Simulation summary

We ran PBEsol ΔSCF on r²SCAN+rVV10 geometries on a W atom (in Cl4W; bonded to 4 Cl, and to O of the surface) of the adsorbed product of the step O-H* + WCl5 → O-WCl4* + HCl on hydroxylated α-Al2O3(0001), with 15.3 bridging OH per nm² (coverage 0.73 per nm²) (remark: not checked against measurements; the product may have lower forms; less sure, as electrons probably drifted into a level that the hole pulls down; about the mean of a spin-split line; less sure for a transition metal in a compound) and found that its W 4f7/2 CLS relative to W coordinated to 6 F in an isolated WF6 molecule is -6.41 eV.
When a W atom (bonded to 2 O and 2 Cl, and to O of the surface) of intact adsorbed WO2Cl2 on α-cristobalite SiO2(101) with 4.9 single silanols per nm² (coverage 0.61 per nm²) is calculated with PBEsol ΔSCF on r²SCAN+rVV10 geometries (remark: not checked against measurements; less sure for a transition metal in a compound), the ΔBE(W 4f7/2) vs. W bonded to 2 O and 2 Cl in WO2Cl2(g) is -0.72 eV.
We ran r²SCAN ΔSCF on r²SCAN+rVV10 geometries on a W atom (bonded to 6 Cl, and to O of the surface) of intact adsorbed WCl6 on HfO2(-111) (monoclinic, hydroxylated, 2.3 terminal OH nm⁻² + 2.3 bridging OH nm⁻²) (adsorbate coverage of 0.76 per nm²) (remark: not checked against measurements; at best metastable, as a reacted form is lower; a bond of the surface opens; less sure, as electrons probably drifted into a level that the hole pulls down; less sure for a transition metal in a compound) and found that its W 4f7/2 CLS relative to W coordinated to 6 Cl in an isolated WCl6 molecule is -2.11 eV and its screening term in ΔE_B(W 4f7/2) relative to W bound to 6 Cl in WCl6(g) is -1.40 eV.
We ran RPBE ΔSCF on r²SCAN+rVV10 geometries on a W atom (bonded to O and 4 Cl, and to 2 Ir of the surface) of intact adsorbed WOCl4 on bare Ir(111) (coverage 0.98 per nm²) (remark: not checked against measurements; partly dissociated, with a bond stretched by over 18%; at best metastable, as a reacted form is lower; less sure for a transition metal in a compound) and found that its vacuum-referenced W 4f7/2 BE shift (WF of the adsorbate-free surface added) from W coordinated to O and 4 Cl in WOCl4 vapor is -4.18 eV.